Q: What does DFT (r2SCAN) give for Sr$_{8}$Ga$_{8}$O$_{19}$(110) [Cm, No. 8]?
A: The surface formation energy is 1.14 J/m².

Task: estimate the DFT (r2SCAN) result for a (010)-oriented La3AgN surface [#62].
Answer: surface formation energy 0.79 J/m²

Q: What does DFT (r2SCAN) give for the (111) surface of Rb2AgIn7 [P-4m2]?
A: The surface formation energy is 0.48 J/m².

Q: What does r2SCAN+rVV10 give for ZrSnS$_{3}$(001) [Pnma, No. 62]?
A: The surface formation energy is 0.22 J/m².

Task: estimate the DFT (r2SCAN) result for the (114) surface of NbNi12Ga3 [P4/mmm].
Answer: surface formation energy 2.04 J/m²

Task: estimate the DFT (r2SCAN) result for Ti$_{3}$CuN(023) [Cmcm, No. 63].
Answer: surface formation energy 2.31 J/m²

Task: estimate the DFT (r2SCAN) result for Gd$_{3}$Pt$_{4}$Zn$_{4}$(011) [Immm, No. 71].
Answer: surface formation energy 1.17 J/m²

Q: What does DFT (r2SCAN) give for strontium dialuminate(100) [C2/c, No. 15]?
A: The surface formation energy is 1.24 J/m².

Task: estimate the r2SCAN+rVV10 result for BeAl$_{2}$SiN$_{4}$(101) [I$\bar{4}$2m, No. 121].
Answer: surface formation energy 3.28 J/m²

Task: estimate the DFT (r2SCAN) result for KCu$_{4}$S$_{4}$(11$\bar{2}$0) [P$\bar{3}$m1, No. 164].
Answer: surface formation energy 0.40 J/m²

Task: estimate the r2SCAN+rVV10 result for Ca$_{3}$Ni$_{2}$Ga$_{9}$(010) [Immm, No. 71] (no spin).
Answer: surface formation energy 1.12 J/m²

Q: What does DFT-PBEsol give for Mg$_{2}$IrCu$_{3}$(02$\bar{2}$1) [R$\bar{3}$m, No. 166]?
A: The surface formation energy is 1.64 J/m².

Q: What does DFT (r2SCAN) give for PdIn$_{3}$(041) [Cmcm, No. 63]?
A: The surface formation energy is 0.63 J/m².

Task: estimate the r2SCAN+rVV10 result for ordered InSb$_{0.5}$As$_{0.5}$(101) [I$\bar{4}$2d, No. 122].
Answer: surface formation energy 0.75 J/m²

Q: What does DFT-PBEsol give for the (10-11) surface of Hf4GaAlC2 [P-6m2]?
A: The surface formation energy is 2.26 J/m².

Q: What does DFT (r2SCAN) give for SrCaMgSi$_{2}$O$_{7}$(100) [P2$_{1}$, No. 4]?
A: The surface formation energy is 1.12 J/m².

Task: estimate the DFT (r2SCAN) result for Zr$_{5}$CuSn$_{3}$(10$\bar{1}$2) [P6$_{3}$/mcm, No. 193].
Answer: surface formation energy 1.63 J/m²

Q: What does DFT (r2SCAN) give for MgB$_{2}$C$_{2}$(001) [Ibam, No. 72] (remark: may be polar)?
A: The surface formation energy is 1.74 J/m².

Task: estimate the DFT (r2SCAN) result for a monoclinic Sn2Ni2Sm(102) slab [P2_1/m] (spin polarization neglected).
Answer: surface formation energy 1.16 J/m²

Task: estimate the DFT (r2SCAN) result for MnFe$_{3}$(210) [P4/mmm, No. 123].
Answer: surface formation energy 2.26 J/m²

Q: What does DFT (r2SCAN) give for the (311) surface of ZrTiPd [Amm2]?
A: The surface formation energy is 1.81 J/m².

Task: estimate the DFT (r2SCAN) result for PbSb2O6-type calcium metaantimonate(0001) [P$\bar{3}$1m, No. 162].
Answer: surface formation energy 0.92 J/m²

Task: estimate the r2SCAN+rVV10 result for Ag$_{2}$BeGeSe$_{4}$(102) [I$\bar{4}$2m, No. 121].
Answer: surface formation energy 0.47 J/m²

Task: estimate the DFT (r2SCAN) result for the (110) surface of Y2Ni4Ga3 [Cmce] (no spin).
Answer: surface formation energy 1.44 J/m²